With rev-vdW-DF2, we obtain for Al(C2H5)Cl adsorbed on Al-terminated NiAl(100) a shortest bond from adsorbate Al to surface Al of 2.60 Å, a shortest adsorbate-to-substrate Cl–Al bond distance of 2.32 Å, an Al-C bond length of the adsorbed species of 1.98 Å, a C-H bond length of the adsorbed species of 1.10 Å, a d(C–C) in the adsorbate of 1.54 Å and an Al-Cl bond length of the adsorbed species of 2.42 Å.